At the DD-PBE0 on HSE06 geometries level, a pair made of Ca substituting for Al and Cu in an interstitial position in α-Al2O3 (charge -1, spin 1/2, about C3 symmetry, nucleus: Ca with 9 O at 2.04 to 2.80 Å, part of the defect, 2.7 Å from the atom with the most spin) (remark: this charge is never the stable one) shows a ⁴³Ca quadrupolar coupling constant CQ of -8.89 MHz and a site spin magnetisation (Voronoi-cell integration) of 0.000 electrons.